First-principles data

Compound & Case & Theory & Remark & Result \\
\hline
elementary step Mo((CH$_{3}$)$_{3}$CN)2Cl$_{2}$* → Mo(CH$_{3}$C(CH$_{2}$)(CH$_{3}$)N)((CH$_{3}$)$_{3}$CN)Cl$_{2}$* + H* on an Cl-precovered (6.8 nm⁻²) Mo(110) slab & simulation cell of 1.75 nm² in the surface plane & RPBE//rev-vdW-DF2 & a ligand has nearly left the adsorbed molecule; the reactant is unbound in this method, so this means little & activation barrier from the adsorbed reactant 1.72 eV \\
bond-breaking step CH$_{3}$CH$_{2}$I* → CH$_{3}$CHI* + H* on iodine-precovered ruthenium (0001), 4.9 I nm⁻² & simulation cell of 1.02 nm² in the surface plane & rev-vdW-DF2 & this method missed its lab check on clean surfaces' barriers & activation barrier from the adsorbed reactant 1.01 eV; reverse activation barrier from the separately adsorbed products 0.65 eV \\
C2* decomposition to 2 C* over rhodium (100) & - & RPBE//rev-vdW-DF2 & - & activation barrier from the adsorbed reactant 0.85 eV \\
reaction Ir(MeCp)* → Ir* + (MeCp)* on Ir(100) & - & rev-vdW-DF2 & this method missed its lab check & activation barrier from the adsorbed reactant 1.47 eV \\